| compound | symmetry | functional | N(E) within ~0.2 eV of E_F [states/eV per atom] |
|---|---|---|---|
| orthorhombic Mo2Sn3Sb (molybdenum tin antimonide) | Fmm2 | DFT-r2SCAN | 0.461 |